First-principles data

- In-Ga-Zn oxide (amorphous, 3:2:1 metal atomic ratio), O atom (bonded to 4 In; 3.55 Å from the defect) at an O vacancy holding two H (charge +2; as one H on metal and a hydroxyl; the missing O was bonded to 1 In, 1 Ga and 1 Zn; nearest metals Zn at 1.9 Å, Ga at 1.9 Å, In at 2.3 Å, Ga at 3.3 Å and In at 3.7 Å): r²SCAN (remark: such values missed their lab check; a learned potential made the glass) ¹⁷O quadrupolar coupling constant C_Q 4.00 MHz, ηQ 0.22
- the reaction CHCC* → CH* + C2* on Al-terminated D023-ZrAl3(110): harmonic transition-state theory on r2SCAN+rVV10//rev-vdW-DF2 (remark: the same calculation in rev-vdW-DF2 missed its lab check on barriers) log10 of the rate constant of the forward reaction in s⁻¹ at 200 °C -3.7, log10 of the rate constant of the forward reaction in s⁻¹ at 300 °C -0.8, log10 of the rate constant of the forward reaction in s⁻¹ at 400 °C 1.3, log10 of the reverse rate coefficient in s⁻¹ per surface site at 300 °C, for unit coverages of the reacting species 2.1